DFT results

r2SCAN predicts that a single interstitial Pd atom in a-Si3N4 (charge state q = 0, lowest-energy site per supercell, averaged over supercells) (remark: this method missed its lab check; a learned potential made the glass; the guest binds to a flaw of the glass in some cells) has a shortest interatomic distance from Pd of 2.12 angstrom.